Calculated properties

compound, symmetry, theory, result
LiNp2VO8, Cmmm, DFT-r2SCAN, magnetic moment on the neptunium atom 1.35 μ_B; magnetic moment on the vanadium atom 0.86 μ_B
intermetallic SrPd3Pt2, P6/mmm, DFT-r2SCAN, bulk modulus K 138 GPa
Ba4O12ReScW, R3m, DFT-r2SCAN, shortest Re–O bond length 1.81 Å; shortest W–O bond length 1.84 Å; shortest Sc–O bond length 2.07 Å; shortest Ba–O bond length 2.77 Å
SbSc3Te2, C2/c, r2SCAN+rVV10, ρλ along the worst axis 23.4 ×10⁻¹⁶ Ω m²
MgO10P2V2, P1, r2SCAN+U, elastic stiffness constant C11 205 GPa; elastic stiffness constant C12 67.7 GPa; elastic stiffness constant C13 67.5 GPa; elastic stiffness constant C22 197 GPa; elastic stiffness constant C23 67.2 GPa; elastic stiffness constant C33 183 GPa
Ac2MgMnS6, P21/c, DFT-r2SCAN, valence band edge splitting ΔEv between spin channels 0.07 eV; width of the fully spin-polarized energy window above the CBM 1.03 eV
Cr3Fe2Si2, R3m, DFT-r2SCAN, magnetic ordering (Curie) temperature 992 K; TMF 1720 K; Curie-Weiss temperature θCW -2010 K; spin-wave bandwidth 880 meV
intermetallic LiMg2Ga, Fm-3m, DFT-r2SCAN, formation enthalpy -0.20 eV per atom
strontium ruthenium germanide (SrRu2Ge2), Fddd, DFT-r2SCAN, "ωp 1.30 eV; vF,rms 2.50 ×10⁵ m/s; bulk resistivity × electron mean free path 83.3 ×10⁻¹⁶ Ω m²; ħω_p,min 1.02 eV; largest principal plasma frequency 1.73 eV; ρ × λ (best axis) 52.2 ×10⁻¹⁶ Ω m²"
gold niobium selenide (AuNb2Se6), C2/m, r2SCAN+rVV10, Fermi-level density of states 0.34 per eV per atom
intermetallic Ca3NiAu, C2/m, DFT-r2SCAN, Im ε_inter at ħω = 3 eV 5.0; Im ε_inter at ħω = 5 eV 3.9
potassium sodium plutonium oxide (K3NaPu2O6), C2/c, r2SCAN shifted to the HSE06 gap, refractive index n for 589 nm light polarised almost normal to the a–b plane 1.79; RI at 589 nm (along b) 2.04; real part of the refractive index at 589 nm with the electric field 3° off the a axis 2.11
MgNiO9P2Ti, Pnma, DFT-HSE06, size of the largest magnetic moment inside any nickel atomic sphere 1.73 μ_B
intermetallic Mg3Pd4Au, Pmmm, DFT-r2SCAN, "ωp 5.31 eV; vF,rms 9.03 ×10⁵ m/s; bulk resistivity × electron mean free path 16.6 ×10⁻¹⁶ Ω m²; ħω_p,min 4.62 eV; largest principal plasma frequency 5.86 eV; ρ × λ (best axis) 14.0 ×10⁻¹⁶ Ω m²"
La4SbAsTe2, P2/m, r2SCAN+rVV10, electric field gradient (EFG) Vzz at antimony nuclei 1.52 ×10²¹ V/m²; EFG asymmetry parameter η at the Sb site 0.01; magnitude of CQ(Sb) 19.9 MHz; highest-frequency Sb NQR line 5.98 MHz; electric field gradient (EFG) Vzz at arsenic nuclei 0.96 ×10²¹ V/m²; EFG asymmetry parameter η at the As site 0.30
cesium technetium fluoride (CsTc2F11), Ibam, DFT-r2SCAN, largest sphere-integrated spin magnetisation 1.05 μ_B; ΔE (lowest non-altermagnetic order minus lowest altermagnetic order) -20 meV per magnetic atom